r²SCAN run on a-InGaZnO4 model prepared by cooling at 3 K/ps, O atom (bonded to 2 In, 1 Ga and 1 Zn; 3.46 Å from the defect) at an O vacancy (charge 0; the missing O was bonded to 1 Ga and 3 Zn; nearest metals Ga at 1.6 Å, Zn at 1.8 Å, Zn at 1.8 Å, Zn at 3.1 Å and Ga at 3.4 Å) (remark: such values missed their lab check; a learned potential made the glass) finished: quadrupole coupling C_Q of ¹⁷O = -2.05 MHz, field-gradient asymmetry η = 0.46
r²SCAN run on amorphous indium gallium oxide with an atomic In:Ga ratio of 1:5, O atom (bonded to 3 Ga; 1.84 Å from the defect) at interstitial H (charge -1; as a hydroxyl; nearest metals Ga at 2.6 Å, Ga at 2.6 Å, In at 2.8 Å, Ga at 3.1 Å and Ga at 3.1 Å) (remark: such values missed their lab check; a learned potential made the glass; metals trap two of the electrons, and in HSE06 such forms are almost never as stable as charge +1) finished: quadrupole coupling C_Q of ¹⁷O = 4.58 MHz, field-gradient asymmetry η = 0.23
r2SCAN with semicore states run on amorphous indium gallium oxide with an atomic In:Ga ratio of 3:1, O atom (bonded to 3 In and 1 Ga at 1.85 to 2.22 Å), no defects, quench #3 (remark: such values missed their lab check; a learned potential made the glass) finished: quadrupole coupling C_Q of ¹⁷O = 1.89 MHz
HSE06 on r2SCAN geometries run on amorphous In-Ga-Zn oxide (In:Ga:Zn = 2:1:1), O atom (bonded to 2 In and 2 Zn at 1.93 to 2.33 Å), defect-free, quenched sample 1 (remark: such values missed their lab check; a learned potential made the glass; the sign means little, as η is near 1) finished: quadrupole coupling C_Q of ¹⁷O = 2.37 MHz